First-principles data

Q: What does PET-OMat-S (machine-learned potential) give for Sn4AuIr (space group P4/mmm, tetragonal)?
A: The volume is 23.9 Å³ per atom.